{"compound": "Mg2Pd3Sn", "space_group": "C2/m", "method": "DFT (PBEsol)", "D(E) averaged from about 0.4 eV below to about 0.4 eV above E_F [states/eV per atom]": 0.363, "shear modulus (VRH average) [GPa]": 39.08, "Young's modulus (Voigt–Reuss–Hill average) [GPa]": 105.9, "VRH Poisson's ratio": 0.354, "polycrystalline P-wave velocity [km/s]": 4.560, "isotropic aggregate V_S [km/s]": 2.166}
{"compound": "monazite-type CaSeO4", "space_group": "P21/c", "system": "neutral Ca vacancy, 24-atom cell", "method": "WC", "total magnetization of the cell [μ_B]": 2, "maximum atom-resolved spin moment [μ_B]": 0.513}
{"compound": "Cs3RbAg2Bi2", "space_group": "Pm", "system": "neutral Bi vacancy (site 2 of 2), 32-atom cell, from the pure elements", "method": "r2SCAN meta-GGA", "defect formation enthalpy ΔH_f [eV]": 2.67}
{"compound": "BaPt2AsSb", "space_group": "P21/m", "system": "(010) surface, 6.9 Å film", "method": "WC", "remark": "doubtful: it includes the strain energy of another functional's geometry", "E_surf [J/m^2]": 0.90}